Task: estimate the DFT-r2SCAN result for an O atom (bonded to 2 In and 2 Zn; 2.95 Å from the defect) at interstitial H (charge -1; as a hydroxyl; nearest metals Zn at 2.4 Å, Ga at 2.4 Å, Zn at 2.7 Å, In at 3.1 Å and In at 3.3 Å) in InGaZnO4 with an amorphous structure (remark: such values missed their lab check; a learned potential made the glass; metals trap two of the electrons, and in HSE06 such forms are almost never as stable as charge +1; includes a lasting rearrangement of the glass).
Answer: quadrupole coupling C_Q of ¹⁷O -2.85 MHz and field-gradient asymmetry η 0.28